Compound	Case	Theory	Remark	Activation barrier (from the adsorbed state) [eV]	Transition-state energy (relative to the separated reactants) [eV]	Reverse barrier [eV]	Overall barrier (largest rise from any state to a later one) [eV]
Si(111) with one H on each top Si atom	etch step (*Si)3SiH + NH3(g) → (*Si)2SiH(NH2) + *SiH (NH3 breaking the Si-Si back bond), 1.15 nm² surface cell	ωB97M-V//r2SCAN+rVV10	r2SCAN+rVV10 missed its lab check on barriers	1.93	1.79	1.27	1.93
(0001)-oriented α-quartz (SiO2) with surface fluorine at an areal density of 9.7 atoms/nm²	etch step (*O)2SiF2 + COF2(g) → (*O)SiF3 + *OCOF (COF2 breaking the Si-O back bond), 1.44 nm² surface cell	HSE06-D3(BJ)//r2SCAN+rVV10 with a ωB97M-V cluster correction	r2SCAN+rVV10 missed its lab check on barriers	2.36	2.14	1.48	2.36